DFT (PBE) run on Hg2 Pr1 (P6/mmm, hexagonal) (remark: not the ground state) finished: electronic density of states near the Fermi level (within about 0.2 eV) = 1.908 states/eV per atom, average band velocity magnitude at E_F = 1.596 10⁵ m/s, spin polarization near the Fermi level = 78.53 %, highest spin magnetic moment among all atomic sites = 2.254 μ_B